{"compound": "monoclinic In7P5As2", "space_group": "C2", "system": "C2 ordering, 48% unlike pairs", "method": "GFN1-xTB (tight binding)", "bulk modulus [GPa]": 63}
{"compound": "trigonal ZrNb2CN2", "space_group": "P-3m1", "method": "MACE-MPA-0 (machine-learned potential)", "bulk modulus [GPa]": 269}
{"compound": "LaPrCF", "space_group": "R3m", "method": "SevenNet-l3i5 (machine-learned potential)", "bulk modulus [GPa]": 74}
{"compound": "rhombohedral Al3GaS6 (aluminum gallium sulfide)", "space_group": "R3", "method": "MACE-MPA-0 (machine-learned potential)", "bulk modulus [GPa]": 94}
{"compound": "Cd4Mg2S3Se3", "space_group": "P-3m1", "method": "MACE-MPA-0 (machine-learned potential)", "bulk modulus [GPa]": 63}
{"compound": "tetragonal germanium(II) iodide", "space_group": "P42/mnm", "system": "lattice fixed to that of SnI2", "method": "PBE", "bulk modulus [GPa]": 6}
{"compound": "Zr2N2ClBr", "space_group": "Pmm2", "method": "PBE+D3(BJ)", "bulk modulus [GPa]": 41}
{"compound": "monoclinic W3CoGe2Si6", "space_group": "C2/m", "method": "SevenNet-l3i5 (machine-learned potential)", "bulk modulus [GPa]": 220}
{"compound": "orthorhombic In3P2Sb", "space_group": "C2221", "method": "PET-OMAD-S (machine-learned potential)", "bulk modulus [GPa]": 55}
{"compound": "L12 TiPt3", "space_group": "Pm-3m", "method": "WC", "bulk modulus [GPa]": 265}
{"compound": "tetragonal CoCu2Al intermetallic", "space_group": "P4mm", "method": "EAM (force field)", "remark": "doubtful: it relaxed to a cell whose proportions differ from the given one's by over 8%", "bulk modulus [GPa]": 106}
{"compound": "trigonal trimagnesium diphosphide", "space_group": "P-3m1", "method": "PET-OMAD-S (machine-learned potential)", "bulk modulus [GPa]": 62}